compound  space group  system  functional  vacancy-induced Δμ_tot [μ_B]
Ca2 Se4 Sn1  Pnma  neutral selenium vacancy (V(Se))  r²SCAN  0.00